[r2SCAN+U] Na₂CaUO₄ [P2/m]: electrons per atom (filled shells, U 6d) = 1.6, band centre from the valence band top (filled shells, U 6d) = -5.04 eV, electrons per atom (filled shells, U 5f) = 2.8, band centre from the valence band top (filled shells, U 5f) = -1.44 eV, electrons per atom (filled shells, O 2p) = 5.0, band centre from the valence band top (filled shells, O 2p) = -4.23 eV
[r2SCAN] Pr₂Pd₂Pb [P4/mbm]: energy of formation = -0.8 eV per atom